{"compound": "Ni2Ir", "space_group": "Cmcm", "method": "r²SCAN+rVV10", "D_calc [g cm⁻³]": 14.56, "E_hull (compound itself excluded from the hull) [meV per atom]": 50, "cohesive energy E_c [eV/atom]": 5.77, "N(E_F) [per eV per atom]": 1.29}
{"compound": "Ta13Cr3", "space_group": "Amm2", "method": "DFT (r2SCAN)", "D_calc [g cm⁻³]": 15.14, "E_hull (compound itself excluded from the hull) [meV per atom]": 91, "cohesive energy E_c [eV/atom]": 7.03, "N(E_F) [per eV per atom]": 0.90}